Computed values

HSE predicts that Ni at an interstitial site in amorphous La–O (40 at.% La and 60 at.% O) (remark: this method failed its lab check; a learned potential made the glass; the carrier often lies away from the defect) has a site-to-site spread (1σ) of the (+4/+3) transition level above the valence band maximum of 0.41 eV and a site-to-site spread (1σ) of the (+4/+2) transition level above the valence band maximum of 0.16 eV.